Calculated properties

r2SCAN meta-GGA run on orthorhombic ReP4 [Pbca] finished: volume = 15.8 Å³ per atom
r2SCAN meta-GGA run on monoclinic CsAsF4 [P21] finished: formation energy = -2.58 eV per atom
r2SCAN meta-GGA run on trigonal ZnBe2N2 [P-3m1] finished: density = 4.45 g/cm³, cohesive energy = 4.45 eV/atom
r2SCANh run on orthorhombic HfONH [Pnma] finished: theoretical least direct gap = 4.36 eV, theoretical band gap with spin-orbit coupling = 4.20 eV, density = 9.31 g/cm³
r2SCAN meta-GGA run on cubic CeAu2Sn [Fm-3m] finished: density = 11.89 g/cm³, energy above competing phases = 12 meV/atom, cohesive energy = 4.22 eV/atom, states at Fermi level = 0.52 per eV per atom
r2SCAN meta-GGA run on rhombohedral Gd4Ag15ZnIn4 [R3m] finished: volume = 20.0 Å³ per atom
r2SCAN+U run on tetragonal MgFeF6 [P42nm] finished: formation energy = -2.72 eV per atom
HSE06 hybrid DFT run on orthorhombic Mn2TeO6 [P21212] finished: band gap by HSE06 = 1.73 eV
DFT (PBEsol) run on hexagonal ZrCdZn [P63/mmc] finished: formation energy = -0.18 eV per atom
DFT (PBE) run on monoclinic Tm3O3(BO3) [P21/m] finished: volume = 12.3 Å³ per atom
HSE06 hybrid DFT run on rhombohedral NaNbTeO6 [R3] finished: theoretical band gap = 3.66 eV
r2SCAN meta-GGA run on CsNaFe2O4 [C2221] finished: net magnetic moment = 0.00 μB per atom
HSE06 hybrid DFT run on tetragonal TlFe4S4 [I4/mmm] finished: theoretical band gap = 0.00 eV
r2SCAN+U run on orthorhombic Lu2Mn2O5 [Cmcm] finished: net magnetic moment = 0.00 μB per atom
an independent-particle absorption spectrum (r2SCAN, shifted to HSE06's gap) run on orthorhombic Cu3PS4 [Pmn21], gap: HSE06, wavelength: 589, thickness: 500 finished: theoretical height of the onset of absorption above the band gap = 0.17 eV, spread of the onset of absorption between polarisations = 0.17 eV, absorption coefficient at 589 nm = 0.00 per μm, limiting solar efficiency of a film 500 nm thick = 13.2 %
DFT (PBE) run on Cs2NaGdCl6 double perovskite finished: density = 3.32 g/cm³, energy above competing phases = -17 meV/atom, cohesive energy = 3.66 eV/atom [expt.: density 3.52 g/cm³]
r2SCAN+U run on Ca2CoFeO6 [P21/c] finished: density = 4.55 g/cm³, energy above competing phases = 52 meV/atom, states at Fermi level = 0.02 per eV per atom
HSE06 hybrid DFT run on orthorhombic RbCoO2 [Pna21] finished: formation energy = -1.40 eV per atom
r2SCAN meta-GGA run on orthorhombic Mn2Ni2GeSi [Pmc21] finished: net magnetic moment = 1.05 μB per atom
r2SCAN meta-GGA run on orthorhombic Cs2NiSb2 [Cmcm] finished: volume = 38.0 Å³ per atom
r2SCAN0 run on trigonal Cs2HfF6 [P-3m1] finished: theoretical least direct gap = 10.89 eV, density = 5.31 g/cm³, energy above competing phases = -37 meV/atom
r2SCAN meta-GGA run on orthorhombic LiBS2 [Fmmm] finished: formation energy = -0.83 eV per atom
r2SCAN meta-GGA run on Th2RhAuPb2 [P63mc] finished: theoretical band gap = 0.00 eV
r2SCAN meta-GGA run on hexagonal YRu3Si2 [P6/mmm] (remark: the magnetic order is undecided) finished: net magnetic moment = 0.16 μB per atom